First-principles data

At the PBEsol+SOC level, Ti2MoIr2CoAl2 [P-4m2] shows a density of states within about 0.2 eV of the Fermi level of 0.746 states/eV per atom, a largest spin moment on one atom of 0.478 μB and a largest orbital moment on one atom, in size of 0.002 μB.
At the r2SCAN level, LaRu2Si2 [I4/mmm] shows a density of states within about 0.2 eV of the Fermi level of 0.389 states/eV per atom.
According to LDA, UAl3 [Pm-3m] (+1.5% uniaxial strain along [001]) (remark: not the ground state) has a density of states within about 0.2 eV of the Fermi level of 1.590 states/eV per atom, a spin polarisation near the Fermi level of 37.76 % and a largest spin moment on one atom of 1.652 μB.
At the r2SCAN level, B2 IrAl [Pm-3m] (+3% uniaxial strain along [110]) (remark: doubtful) shows a density of states within about 0.2 eV of the Fermi level of 0.339 states/eV per atom.
At the HSE06 level, HfTa3Nb4 [Cmmm] shows a density of states within about 0.2 eV of the Fermi level of 1.233 states/eV per atom.
At the PBEsol level, TaCdCu [P4/nmm] shows a density of states within about 0.2 eV of the Fermi level of 0.566 states/eV per atom.
According to r2SCAN, NbWMoCo5 [Amm2] has a density of states within about 0.2 eV of the Fermi level of 0.805 states/eV per atom, a spin polarisation near the Fermi level of 4.03 % and a largest spin moment on one atom of 1.400 μB.
According to PBEsol, Pd3Si4 [C2/m] (+3% biaxial strain in the (100) plane, other dimensions held) has a density of states within about 0.2 eV of the Fermi level of 0.351 states/eV per atom, an energy relative to the unstrained cell of 29.30 meV/atom and a mean in-plane stress, positive in tension of 9.393 GPa.
According to HSE06, InPd [Pm-3m] (-3% biaxial strain in the (111) plane) has a density of states within about 0.2 eV of the Fermi level of 0.247 states/eV per atom, a mean Fermi velocity of 14.21 10⁵ m/s, an energy relative to the unstrained cell of 17.11 meV/atom and a mean in-plane stress, positive in tension of -6.307 GPa.
According to r2SCAN, RuIrO4 [Cmmm] (+1% uniaxial strain along [010]) has a density of states within about 0.2 eV of the Fermi level of 0.441 states/eV per atom, an energy relative to the unstrained cell of 1.294 meV/atom and a uniaxial stress, positive in tension of 4.322 GPa.
At the HSE06 level, A15 triniobium tin [Pm-3n] (+0.8% uniaxial strain along [001]) shows a density of states within about 0.2 eV of the Fermi level of 0.919 states/eV per atom, an energy relative to the unstrained cell of -5.504 meV/atom and a uniaxial stress, positive in tension of -1.560 GPa.
According to r²SCAN+SOC, Cd3Sn2Se2Te3 [C2/m] has a density of states within about 0.2 eV of the Fermi level of 0.086 states/eV per atom.
According to r²SCAN-L, MoCo2Ni [I-4m2] has a density of states within about 0.2 eV of the Fermi level of 0.945 states/eV per atom, a mean Fermi velocity of 2.317 10⁵ m/s, a spin polarisation near the Fermi level of -16.15 % and a largest spin moment on one atom of 1.185 μB.
According to PBEsol, Pt3Cu4Sn [C2/m] has a density of states within about 0.2 eV of the Fermi level of 0.331 states/eV per atom.
According to r²SCAN-L, CaCu2GaY [Imm2] (on the lattice of CaYIr2Ga) has a density of states within about 0.2 eV of the Fermi level of 0.586 states/eV per atom.
According to revTPSS, MoO6W2 [P-31m] (remark: doubtful: the average over energy may be far from the value at the Fermi level itself, and can even change the other way) has a density of states within about 0.2 eV of the Fermi level of 0.438 states/eV per atom.